Task: estimate the r2SCAN+rVV10 result for the (130) surface of AgPS (space group I-4).
Answer: surface energy 0.3 J/m²

Q: What does DFT-r2SCAN give for orthorhombic Ti3SiO (space group Cmcm, No. 63)?
A: The bulk modulus is 182 GPa.

Task: estimate the DFT-r2SCAN result for orthorhombic Fe6GaAl5 (space group Cmmm, No. 65).
Answer: shear modulus 80 GPa and Young's modulus 202 GPa

Task: estimate the DFT-r2SCAN result for monoclinic Gd7InNb8O32 (space group C2, No. 5).
Answer: volume 13 Å³ per atom

Task: estimate the DFT-HSE06 result for monoclinic SrCaLaNbO6 (space group Pc, No. 7).
Answer: calculated band gap 5.2 eV

Task: estimate the DFT-r2SCAN result for the cubic Nb2TcOs (211) surface (space group Fm-3m, No. 225).
Answer: work function 4.0 eV

Q: What does G0W0@r2SCAN (with r2SCAN's spin-orbit coupling added) give for tetragonal Li2BaGeS4 (space group I-42m, No. 121)?
A: The calculated least direct gap by G0W0 with spin-orbit coupling is 4.06 eV and the calculated excess of the least direct gap over the band gap by G0W0 with spin-orbit coupling is 0.00 eV.

Task: estimate the r2SCAN, against HSE06's band edges result for a gallium-on-oxygen antisite in orthorhombic GaO (gallium monoxide) (space group Imm2, No. 44).
Answer: defect's donor level, below the conduction-band bottom 0.66 eV, defect's acceptor level, above the valence-band top 2.15 eV and defect's deepest level, from the nearer band edge 0.66 eV

Task: estimate the DFT-HSE06 result for α-samarium molybdate (remark: 4f levels left out).
Answer: calculated band gap 4.8 eV

Q: What does DFT-r2SCAN give for triclinic YSbO4 (space group P-1, No. 2)?
A: The bulk modulus is 160 GPa.

Task: estimate the DFT-r2SCAN result for tetragonal DyCu2Ge2 (space group I4/mmm, No. 139).
Answer: density 8.72 g/cm³, energy above competing phases -44 meV/atom and states at Fermi level 0.22 per eV per atom

Task: estimate the DFT-r2SCAN result for the tetragonal YRuIn5 (112) surface (space group P4/mmm, No. 123).
Answer: surface energy 1.0 J/m²